Calculated properties

NiSeS [P3m1] by r2SCAN+rVV10 → states at the Fermi level per eV per atom of its element (Ni 3d) 0.49, states at the Fermi level per eV per atom of its element (Se 4p) 0.38, states at the Fermi level per eV per atom of its element (S 3p) 0.32
ZnCuSrSi₂ [I4̄m2] by r2SCAN meta-GGA → states at the Fermi level per eV per atom of its element (Sr 4d) 0.28, states at the Fermi level per eV per atom of its element (Cu 3d) 0.10, states at the Fermi level per eV per atom of its element (Zn 3d) 0.013, states at the Fermi level per eV per atom of its element (Si 3p) 0.31
Pd₈Zr₂Si [Immm] by r2SCAN meta-GGA → states at the Fermi level per eV per atom of its element (Zr 4d) 0.46, states at the Fermi level per eV per atom of its element (Pd 4d) 0.16, states at the Fermi level per eV per atom of its element (Si 3p) 0.24
Al₂InPt₉ [P4/mmm] by r2SCAN meta-GGA → states at the Fermi level per eV per atom of its element (Pt 5d) 0.75, states at the Fermi level per eV per atom of its element (In 5s) 0.16, states at the Fermi level per eV per atom of its element (In 5p) 0.12, states at the Fermi level per eV per atom of its element (Al 3p) 0.12
Sc8C3OS3 [R-3m] by r2SCAN meta-GGA → states at the Fermi level per eV per atom of its element (Sc 3d) 0.59, states at the Fermi level per eV per atom of its element (C 2p) 0.060, states at the Fermi level per eV per atom of its element (O 2p) 0.014, states at the Fermi level per eV per atom of its element (S 3p) 0.044
SnIn₅Mg₆ [Cmmm] by r2SCAN meta-GGA → states at the Fermi level per eV per atom of its element (In 5s) 0.083, states at the Fermi level per eV per atom of its element (In 5p) 0.38, states at the Fermi level per eV per atom of its element (Sn 5s) 0.072, states at the Fermi level per eV per atom of its element (Sn 5p) 0.36
Sn₂RuMg₈ [Immm] by r2SCAN meta-GGA → states at the Fermi level per eV per atom of its element (Ru 4d) 0.40, states at the Fermi level per eV per atom of its element (Sn 5s) 0.022, states at the Fermi level per eV per atom of its element (Sn 5p) 0.44
GaLa₄ [P4̄2₁c] by r2SCAN meta-GGA → states at the Fermi level per eV per atom of its element (La 5d) 0.98, states at the Fermi level per eV per atom of its element (La 4f) 0.10, states at the Fermi level per eV per atom of its element (Ga 4s) 0.019, states at the Fermi level per eV per atom of its element (Ga 4p) 0.48
Cu₃NbP₄O₁₆ [Pm] by r2SCAN meta-GGA → states at the Fermi level per eV per atom of its element (Cu 3d) 0.24, states at the Fermi level per eV per atom of its element (Nb 4d) 0.015, states at the Fermi level per eV per atom of its element (P 3p) 0.007, states at the Fermi level per eV per atom of its element (O 2p) 0.076
Sc₁₀C₃Bi₄ [I4/mmm] by r2SCAN meta-GGA → states at the Fermi level per eV per atom of its element (Sc 3d) 1.03, states at the Fermi level per eV per atom of its element (C 2p) 0.077, states at the Fermi level per eV per atom of its element (Bi 6s) 0.016, states at the Fermi level per eV per atom of its element (Bi 6p) 0.084
CuHf₂LaP₄ [Cmcm] by r2SCAN meta-GGA → states at the Fermi level per eV per atom of its element (La 5d) 0.058, states at the Fermi level per eV per atom of its element (La 4f) 0.064, states at the Fermi level per eV per atom of its element (Hf 5d) 0.16, states at the Fermi level per eV per atom of its element (Cu 3d) 0.087, states at the Fermi level per eV per atom of its element (P 3p) 0.14
Zn₂Sc₂Y [P4/mbm] by r2SCAN meta-GGA → states at the Fermi level per eV per atom of its element (Y 4d) 0.79, states at the Fermi level per eV per atom of its element (Sc 3d) 0.85, states at the Fermi level per eV per atom of its element (Zn 3d) 0.013
Pt₂Ni [I4/mmm] by r2SCAN meta-GGA → states at the Fermi level per eV per atom of its element (Ni 3d) 0.95, states at the Fermi level per eV per atom of its element (Pt 5d) 0.53
AlGaAg₂La₄ [R3̄m] by r2SCAN meta-GGA → states at the Fermi level per eV per atom of its element (La 5d) 1.17, states at the Fermi level per eV per atom of its element (La 4f) 0.090, states at the Fermi level per eV per atom of its element (Ag 4d) 0.11, states at the Fermi level per eV per atom of its element (Ga 4s) 0.021, states at the Fermi level per eV per atom of its element (Ga 4p) 0.69, states at the Fermi level per eV per atom of its element (Al 3p) 0.66
Ni3AlGe [P-1] by r2SCAN meta-GGA → states at the Fermi level per eV per atom of its element (Ni 3d) 0.35, states at the Fermi level per eV per atom of its element (Al 3p) 0.15, states at the Fermi level per eV per atom of its element (Ge 4s) 0.043, states at the Fermi level per eV per atom of its element (Ge 4p) 0.20
AuCo₂Ta₂ [P4/mbm] by r2SCAN meta-GGA → states at the Fermi level per eV per atom of its element (Ta 5d) 0.72, states at the Fermi level per eV per atom of its element (Co 3d) 0.44, states at the Fermi level per eV per atom of its element (Au 5d) 0.20